Calculated properties

Within ωB97M(2) with measured sublimation enthalpies and rev-vdW-DF2's formation energy of the solid, the reaction 5/2 [Al(N(CH3)2)3]2(g) + TiF4(g) → TiAl(s) + 4 AlF(g) + 15/2 HN(CH3)2(g) + 15/2 CH3NCH2(g) (remark: the same calculation in ωB97M-V missed its lab check) is found to have an enthalpy change of the reaction at 298 K of 22.51 eV. the gas-phase dissociative electron attachment e⁻ + AlMe(nBu) → Al(nBu) + CH3⁻ was studied in CCSD(T)//ωB97X-D3(BJ) (remark: not checked against measurements), where its thermochemical onset at 0 K equals 1.82 eV. Within r2SCAN+rVV10, H2 adsorbed on α-cristobalite SiO2(101) with a mixed termination of 2.4 trimethylsiloxy and 2.4 OH nm⁻² (molecular adsorption, coverage 0.61 nm⁻²) (remark: not checked against measurements; one of several forms of this termination) is found to have an electronic adsorption energy ΔE_ads, exothermic negative of -0.10 eV. Within transition-state theory on optB88-vdW//r2SCAN+rVV10, the reaction Hf(MeCp)2Me(OMe) → Hf(MeCp)2(OMe)* + Me* (Hf(MeCp)2Me(OMe) = methoxo(methyl)bis(methylcyclopentadienyl)hafnium) at a full inhibitor layer of pyridine (bound by pyridine → C5H4N* + ½ H2; 4.7 per nm²) on bare W(110) (1.48 nm² cell, gas at 10 Pa) (remark: not checked against measurements; from a constrained structure, not a true saddle; the final products' energy is unknown; with estimated vibrations) is found to have a log10 of the site-normalized net reaction rate in s⁻¹ at 150 °C, with competing channels neglected of -51.6, a log10 of the site-normalized net reaction rate in s⁻¹ at 250 °C, with competing channels neglected of -42.8 and a log10 of the site-normalized net reaction rate in s⁻¹ at 350 °C, with competing channels neglected of -36.7. The reaction [C5H9O2]* + MoO2Cl2 → Cl* + [C5H9O2]MoO2Cl* at a full inhibitor layer of pivalic acid (bound by tBuCOOH + OH* → C5H9O2* + H2O; 3.6 per nm²) on amorphous Al2O3 surface with an OH density of 7.2 nm⁻² (1.11 nm² supercell, gas pressure 10 Pa) was studied in transition-state theory on optB88-vdW//r2SCAN+rVV10 (remark: not checked against measurements; a higher saddle may lie on the way; an unconfirmed saddle; one patch of a glass that a learned potential made; the slab has a lower form; with estimated vibrations), where its Arrhenius activation energy E_a with the adsorbed state as initial state, T = 400 °C equals 2.33 eV, its log10 of the rate constant from the adsorbed state in s⁻¹ at 400 °C equals -5.1, its log10 k_r (reverse reaction, k_r in s⁻¹) at 400 °C equals 4.2 and its log10 of the one-way (forward) rate per site in s⁻¹ at 400 °C, with no reverse reaction equals -15.3. An O atom (bonded to 3 Ga at 1.85 to 1.92 Å) in amorphous Ga-Zn oxide (Ga:Zn = 5:1) (defect-free, quenched sample 1) was studied in r²SCAN (remark: such values missed their lab check; a learned potential made the glass), where its oxygen-17 quadrupolar coupling C_Q equals 6.08 MHz and its asymmetry parameter η of the electric field gradient tensor equals 0.21. Within binary-encounter-Bethe (BEB) theory on Hartree-Fock orbitals with an ωB97M-V threshold, gaseous RhH(PF3)4 (name: hydridotetrakis(trifluorophosphine)rhodium) (remark: not checked against measurements; Hartree-Fock's electronic state may differ from DFT's) is found to have an electron collisional ionisation rate coefficient in a Maxwellian plasma with kT_e = 2 eV of 2.8e-16 m³/s, an electron collisional ionisation rate coefficient in a Maxwellian plasma with kT_e = 3 eV of 2.2e-15 m³/s, an electron collisional ionisation rate coefficient in a Maxwellian plasma with kT_e = 5 eV of 1.6e-14 m³/s and an electron collisional ionisation rate coefficient in a Maxwellian plasma with kT_e = 10 eV of 1e-13 m³/s. Within RPBE on rescaled rev-vdW-DF2 geometries, Sn substituting for one Ir atom at a depth of 0.3 Å in Al/Ir-terminated IrAl(110) (remark: the same calculation in rev-vdW-DF2 missed its lab check on pure metals) is found to have a substitution energy referenced to solid α-Sn and solid Ir of 0.80 eV and an E_segr from a like site at 4.4 Å depth to this site (negative if exothermic) of -3.20 eV.